DFT results

Within HSE, a boron atom occupying a magnesium lattice site next to a boron atom occupying a magnesium lattice site (BMg–BMg) in magnesium oxide (MgO) (charge -1, spin 1/2, about C2v symmetry, nucleus: O with 1 B at 1.44 Å and 4 Mg at 1.97 to 2.23 Å, 1.44 Å from the atom with the most spin, mean of 2 alike) is found to have a ¹⁷O HFC principal value A$_{ii}$ (lowest in magnitude) of 3.84 MHz, an intermediate-magnitude principal value of the ¹⁷O hyperfine tensor of 4.68 MHz, an oxygen-17 hyperfine interaction tensor eigenvalue farthest from zero of -17.6 MHz and a core-polarisation term of the isotropic ¹⁷O HFCC of 4.70 MHz. Within HSE, an indium atom occupying a tin lattice site next to a niobium atom occupying a tin lattice site (InSn–NbSn) in rutile tin dioxide (P4$_2$/mnm) (most favourable atomic arrangement for each defect charge) (remark: the supercell may bias an open shell's anisotropy; not checked against measurements) is found to have a (+1/0) charge transition level above the VBM at -1.5% hydrostatic volume change of 0.222 eV, a (+1/0) charge transition level above the VBM at +1.5% hydrostatic volume change of 0.262 eV, a thermodynamic transition level ε(+1/0) relative to the valence band maximum under -2% biaxial strain in the (001) plane of 0.223 eV, a thermodynamic transition level ε(+1/0) relative to the valence band maximum under +2% biaxial strain in the (001) plane of 0.277 eV, a Fermi level above E$_V$ at which the stable charge state changes between +1 and 0, at -1% strain under uniaxial stress along [100] of 0.243 eV and a Fermi level above E$_V$ at which the stable charge state changes between +1 and 0, at +1% strain under uniaxial stress along [100] of 0.247 eV. A Zn atom (in C2H5Zn; bonded to C, and to 2 O of the surface) of the adsorbed product of the step O-H* + ZnEt2 → O-ZnEt* + C2H6 on amorphous HfO2 with 6.7 OH per nm² (coverage 0.84 per nm²) was studied in r2SCAN on r2SCAN+rVV10 geometries (remark: one small patch, and a learned potential made the glass; the product may have lower forms), where its net Bader charge of the zinc atom in the ground state equals 1.02 e, its Bader charge on Zn in the core-hole state, including the charge of the hole equals 1.60 e and its increase in the adsorbate's Bader electron population with the core hole (an overestimate of the charge transfer) equals 0.24. Within r2SCAN+rVV10, the reaction SiH2Cl2(g) + NH2* → NH(SiH2Cl)* + HCl(g) (exchange with a surface group; the molecule's Si atom gives one of its own H atoms to the leaving group, and takes the surface's) at a surface Ga atom on (0001) surface of GaN, hydrogen-terminated away from the reaction site (three-quarters of the surface atoms H-terminated, an adjacent Ga among them, A = 1.05 nm² per cell) (remark: the surface rearranged as it relaxed) is found to have a change in zero-point energy on adsorption, before reaction of 0.03 eV. Within ωB97M-V/SMD//B3LYP-D4, the rupture of the Si–N linkage upon OH⁻ attack on SiF$_3$–NHSiH$_3$ (a molecular model of silicon nitride) in aqueous media (associative pathway, 2 additional explicit waters, etchant concentration 1 mol/L) (remark: this method missed its lab check; in ωB97M-V/SMD it lies below a neighboring minimum, so is no barrier from that side) is found to have a G$_{rel}$ of the 3rd TS (Si–N bond scission with H transfer, T = 25 °C, zero at isolated reactants) of -28.6 kJ/mol. an O vacancy with 2 N in place of 2 O beside it near the interface of amorphous SiO2 on β-Ga2O3(-201) (1.0 Å into β-Ga$_2$O$_3$ from interface 1) was studied in HSE (remark: one site in one model; shallow levels aren't counted; involves a charge at which two N have bonded as N2 or its anion; the defect moves or rebonds away from this site; includes a wider rearrangement of the stack), where its ground-state charge q at the p-type limit (E$_F$ = VBM) of β-Ga$_2$O$_3$ equals 4 e and its preferred charge state for Fermi level at CBM (β-Ga$_2$O$_3$) equals 0.00 e. CH$_2$CN* → CHCN* + H* on Co/Si-terminated CoSi$_2$(110) was studied in harmonic transition-state theory on rev-vdW-DF2 (remark: this method missed its lab check on barriers), where its base-10 logarithm of the forward reaction rate constant in s⁻¹ at 200 °C equals 7.5, its base-10 logarithm of the forward reaction rate constant in s⁻¹ at 300 °C equals 8.5, its base-10 logarithm of the forward reaction rate constant in s⁻¹ at 400 °C equals 9.2 and its common logarithm of the rate constant of the back reaction in s⁻¹ per site, at 300 °C and unit coverages equals 8.6. A C atom (in C5HF6O2; bonded to 3 F and C; one of 2 alike) of reacted hexafluoroacetylacetone (enol) (split into C5HF6O2 (on Y) and H (on O)) on bare bixbyite Y2O3(111) (coverage 0.52 per nm²) was studied in r2SCAN ΔSCF on r2SCAN+rVV10 geometries (remark: not checked against measurements; other products may be lower; less sure, as electrons probably drifted into a level that the hole pulls down), where its C 1s core-level shift relative to C bonded to 3 F and C in gas-phase Hhfac, averaged over 2 such atoms equals -0.96 eV and its final-state (screening) part of the C 1s shift (relative to C bonded to 3 F and C in gaseous Hhfac, a mean over 2 such atoms) equals -1.24 eV. Within HSE06 ΔSCF on r2SCAN geometries, an O atom (of a hydroxyl; neighbours Ga at 2.07 Å (which has 5 O), In at 2.12 Å (4 O); H at 0.979 Å; 0.98 Å from the defect) at interstitial H (charge +1; as a hydroxyl; nearest metals Ga at 2.5 Å, In at 2.6 Å, In at 2.7 Å, Ga at 2.9 Å and Zn at 3.0 Å) in amorphous oxide with a metal composition of In:Ga:Zn = 1:1:2 (remark: a learned potential made the glass; without the cell's charged background, about 0.2 eV higher per unit of positive charge) is found to have a ΔE$_B$(O 1s) with respect to the pristine-film O average of 1.55 eV. a Si vacancy near the interface of nitridated SiO$_2$ with the polar faces of 4H-SiC (6.4 Å into the 4H-SiC from interface 2, the C face, (000-1), of 4H-SiC against nitrided SiO2, at a site bonded to 4 C) was studied in HSE (remark: one site in one model; the defect moves or rebonds away from this site; this method missed its lab check), where its +2/+1 trap level above the valence band edge of 4H-SiC equals 1.35 eV, its E$_C$ − E(+2/+1) for 4H-SiC equals 1.79 eV, its defect level (+2/+1) above E$_V$ of a-SiO$_2$ equals 3.69 eV, its thermodynamic transition level (+2/+1), energy below the conduction band minimum of amorphous SiO$_2$ equals 3.78 eV, its +1/0 trap level above the valence band edge of 4H-SiC equals 2.03 eV and its E$_C$ − E(+1/0) for 4H-SiC equals 1.10 eV. The reaction N-InMe(NH2)* + NH3 → N-In(NH2)2* + CH4 (co-reactant's ligand exchange; following N-H* + InMe3 → N-InMe2* + CH4 and then N-InMe2* + NH3 → N-InMe(NH2)* + CH4; the grafted In is bonded to one N and two NH2 of the surface) on NH$_2$/NH-terminated β-Si$_3$N$_4$(0001) (6.0 and 6.0 nm⁻², respectively) (computational cell spanning 1.50 nm^2) was studied in transition-state theory on rev-vdW-DF2//r2SCAN+rVV10 (remark: r2SCAN+rVV10 missed its lab check on barriers), where its log10 of the first-order rate constant in s⁻¹ for barrier crossing from the adsorbed state at 300 °C equals 0.0 and its log10 of the first-order rate constant in s⁻¹ for barrier crossing from the adsorbed state at 400 °C equals 1.8. Within HSE, indium at a substitutional site next to a cobalt interstitial defect ($\mathrm{In_{Si}}$–$\mathrm{Co_{i}}$) in silicon (Si) (charge 0, spin 1, about C3v symmetry, nucleus: Si with 4 Si at 2.36 to 2.39 Å and 1 Co at 2.73 Å, 2.73 Å from the atom with the most spin, mean of 3 alike) (remark: the isotropic part lacks core polarization) is found to have an eigenvalue of A(²⁹Si) closest to zero of -6.57 MHz, a middle principal silicon-29 HFC value by magnitude of -7.86 MHz and a ²⁹Si HF tensor principal value A$_{ii}$ (largest in magnitude) of -8.82 MHz. The band of the rock of CH3 bonded to N (the 2nd highest in wavenumber of 3 such; 3 modes per cell) at the reacting site after the step La-O-H* + Hf(NMe2)4 → La-O-Hf(NMe2)3* + HNMe2 (earlier: LaCp3 binds at O-H and loses Cp as CpH, then H2O replaces the grafted group's Cp with OH, releasing CpH (twice)) on hydroxylated α-cristobalite SiO$_2$(101) (single silanols, 4.9 OH/nm²) (slab model with a cell area of 1.6 nm²) was studied in r2SCAN+rVV10 (remark: such values missed their lab check in r2SCAN+rVV10; other bonds also changed, which the equation doesn't show; the product may have lower forms), where its intensity-weighted mean harmonic frequency equals 1152 cm-1 and its harmonic frequency of the deuterated isotopologue (D replacing H) equals 927 cm-1. Within harmonic transition-state theory on rev-vdW-DF2, Si$_2$H$_6$(ads) → SiH$_3$SiH$_2$(ads) + H(ads) on NbSi$_2$(10-12) (Si termination, Cl precoverage 9.1 nm⁻²) (periodic surface cell of 1.53 square nanometres) (remark: this method missed its lab check on clean surfaces' barriers; the layer has a lower arrangement that the search missed; the surface itself rearranges; counts from the reactant's rearranged layer; the top may be too high, as its layer is in a higher form than the reactant's; the search may have missed a lower arrangement of the layer; may include a further rebuilding of the surface; the barrier may be far too high, as the top wasn't joined to the reactant; getting through the layer probably has a higher barrier; no saddle, as the path falls straight to the products) is found to have a log10 of the reactive sticking coefficient at 300 °C, neglecting site blocking by the layer of -10.0. Within GGA-PBEsol, N migration by the vacancy mechanism in wurtzite BeO (P63mc) (path: the lowest for long-range travel within one plane, on O's site, paired with a vacancy of O, charge -1) (remark: not checked against measurements) is found to have an activation barrier for hopping of 4.74 eV. An O atom (bonded to 4 In at 2.12 to 2.25 Å) in indium zinc oxide (amorphous, 5 In per 1 Zn) (pristine structure from quench run 5) was studied in r2SCAN with semicore states (remark: such values missed their lab check; a learned potential made the glass), where its ¹⁷O quadrupolar coupling constant C_Q equals 2.28 MHz.